| compound | space group | method | average distance from Rh to its 11 nearest neighbors [Å] |
|---|---|---|---|
| iridium rhodium silicide (IrRh2Si2) | C2/m, no. 12 | r2SCAN | 2.674 |